Calculated properties

compound, symmetry, case, functional, formation enthalpy [eV]
anti-ReO3 copper nitride, -, "neutral vacancy on the copper sublattice (VCu), 32-atom simulation cell, N-rich chemical potentials", MACE-MPA-0+D3(BJ) (machine-learned potential), 0.82
scandium nitride (ScN), I4/mmm, "neutral vacancy on the scandium sublattice (VSc), -3% biaxial (001) strain, 32-atom supercell, N-rich conditions", PBE, 5.17